Simulation summary

When a (100)-oriented surface of CaRuO3 (calcium ruthenium trioxide) [Pnma, No. 62] (film 8.3 angstroms in thickness) is calculated with DFT-r2SCAN, the mean distance to the nearest neighbour is 2.005 Å, the distance between the film's outermost nuclei is 7.467 Å and the shortest distance between two atoms is 1.827 Å. We ran DFT-PBEsol on a (110)-oriented surface of Fe3MnPtNi [P4mm, No. 99] (film 5.4 angstroms in thickness) and found that its work function is 4.78 eV. We ran r²SCAN+D3(BJ) on a two-dimensional structure of α-stannous oxide [P4/nmm, No. 129] (thickness of 3 layers) and found that its ionization energy is 4.43 eV. Experimentally, SnO (P4/nmm) has an ionisation energy of 4.65 eV (film, p-type, measured in air, photoelectron spectroscopy in air). We ran MACE-MPA-0+D3(BJ) (machine-learned potential) on a (11-20)-oriented surface of WZ indium(III) phosphide (film 6.3 angstroms in thickness) and found that its surface energy is 0.72 J/m2. As measured, InP (F-43m) has a surface energy of 0.86 J/m² (single crystal, (110) face, indentation bend fracture). When Sn2GeSeTe2 [P3m1, No. 156] is calculated with DFT-PBE, the lattice constant a is 4.339 Å and the lattice constant c is 11.00 Å. When the (11-20) surface of MgZnSSe [P3m1] (8.1 Å film) is calculated with DFT-PBE, the electron affinity is 3.57 eV. When the (100) surface of Si2CGe [Pmn21] (5.1 Å film) is calculated with DFT (LDA), the work function is 4.90 eV. When the (001) surface of Co [Fm-3m] (5.2 Å film) is calculated with PW91, the work function is 4.38 eV. Experimentally, Co (fcc, Fm-3m) has a work function of 5 eV.